LDA run on Al2GaP2As (space group P3m1), (11-20) surface, 7.8 Å film finished: ionization potential (IP) = 5.67 eV
PBEsol run on ordered Na0.5Li2.5P(11-20) (space group P3m1, no. 156), t_film = 6.5 Å finished: ionization potential (IP) = 3.43 eV
PBE+D3(BJ) run on 1T-platinum(IV) selenide, freestanding sheet, 1-layer-thick film finished: ionization potential (IP) = 5.65 eV
PBE run on cubic lithium sulphide(110), t_film = 6.0 Å finished: ionization potential (IP) = 5.31 eV